DFT results

- Ag4SnSb [P4/mmm], +0.5% biaxial strain in the (110) plane: r²SCAN mean atomic volume 20.4 Å³ per atom
- BeAg2SnSe4 [I-4]: HSE mean atomic volume 24.6 Å³ per atom
- CaY₂Te₃ [P3̄m1, No. 164]: r²SCAN mean atomic volume 30.2 Å³ per atom
- Ta₅V [P4/mmm, No. 123]: r²SCAN mean atomic volume 17.3 Å³ per atom